Q: What does r2SCAN meta-GGA give for a neutral H monovacancy (v_H) in tetragonal divanadium hydride (V2H) (I4_1/amd) (24-atom simulation cell, V-rich chemical potentials)?
A: The ΔE_f is 0.15 eV.

Q: What does SevenNet-0 (machine-learned potential) give for a neutral O vacancy (next to 2 Ti) in HfTiO4 (Pmc21) (24-atom cell, from the pure elements) (remark: doubtful)?
A: The ΔE_f is 5.81 eV.

Q: What does PET-OMat-S (machine-learned potential) give for a neutral Ag vacancy in AgTa2Sb3 (P-4m2) (24-atom cell, from the pure elements)?
A: The ΔE_f is 0.14 eV.

Q: What does PET-OMat-S (machine-learned potential) give for a neutral Sn-on-Zr antisite (Sn_Zr) (next to 8 Zr) in cubic SnZr3 (Fm-3m) (32-atom simulation cell, Zr-rich chemical potentials)?
A: The ΔE_f is -0.94 eV.

Task: estimate the DFT (PBE) result for neutral interstitial Al (Al_i) in hexagonal AlBiMg14 (P-6m2) (32-atom supercell, elemental reference states) (remark: doubtful).
Answer: ΔE_f 1.28 eV

Task: estimate the AM05 result for neutral interstitial Si (Si_i) in alpha-silicon nitride (P31c) (28-atom simulation cell, N-rich chemical potentials) (remark: doubtful: it includes the strain energy of another functional's geometry).
Answer: ΔE_f 8.12 eV

Q: What does DFT (PBE) give for a neutral N monovacancy (V_N) (site 2 of 3) in trigonal Ga4N3P (P3m1) (32-atom supercell, elemental reference states)?
A: The ΔE_f is 2.95 eV.

Q: What does MACE-MPA-0+D3(BJ) (machine-learned potential) give for neutral O at an interstitial site (O_i) in trigonal bismuth monotelluride (BiTe) (P-3m1) (36-atom simulation cell, Te-rich chemical potentials)?
A: The ΔE_f is -0.82 eV.

Q: What does DFT (PBE) give for a neutral O vacancy in InGaO3 (R-3) (40-atom cell, from the pure elements)?
A: The ΔE_f is 3.65 eV.

Task: estimate the PBE+D3(BJ) result for a neutral N-on-Al antisite (site 2 of 2) in GaAl2N3 (Cmc21) (24-atom cell, from the pure elements) (remark: doubtful: it includes the strain energy of another functional's geometry).
Answer: ΔE_f 9.07 eV

Task: estimate the DFT (PBE) result for a neutral Hf vacancy (next to 6 N) in Hf2Ti2CN3 (R3m) (32-atom cell, from the pure elements) (remark: doubtful: it includes the strain energy of another functional's geometry).
Answer: ΔE_f 2.67 eV

Q: What does r2SCAN meta-GGA give for a neutral O vacancy in EuO (Fm-3m) (32-atom cell, O-rich) (remark: doubtful: it includes the strain energy of another functional's geometry)?
A: The ΔE_f is 6.74 eV.

Q: What does DFT (PBEsol) give for a neutral Ga monovacancy (V_Ga) (site 2 of 6) in monoclinic Ga6N5P (Cm) (24-atom supercell, elemental reference states)?
A: The ΔE_f is 6.10 eV.

Task: estimate the PBEsol+D3 result for a neutral Hg-on-Cd antisite (Hg_Cd) (site 2 of 2) in trigonal Cd2HgS3 (P3m1) (-1% biaxial strain in the (0001) plane (cubic {111}), 24-atom supercell, referenced to the pure elements) (remark: doubtful: it includes the strain energy of another functional's geometry).
Answer: ΔE_f 0.84 eV

Task: estimate the SevenNet-l3i5 (machine-learned potential) result for a neutral Na-on-Ce antisite in NaBaCeAsO6 (F-43m) (40-atom cell, from the pure elements).
Answer: ΔE_f 9.05 eV

Task: estimate the MACE-MPA-0 (machine-learned potential) result for a neutral O vacancy (site 2 of 2) in GaAl3O6 (R3) (40-atom cell, from the pure elements).
Answer: ΔE_f 6.21 eV